r2SCAN+rVV10 predicts that the reaction Ge-H* + MoOCl4 → Ge-MoOCl3* + HCl on Si0.5Ge0.5(100) with OH on each dimer's Si and H on its Ge, on alternate sides of the row (A = 1.22 nm² per cell) (remark: one random arrangement of the alloy) has a r(Mo–Ge) for the bond formed, product structure of 2.60 Å.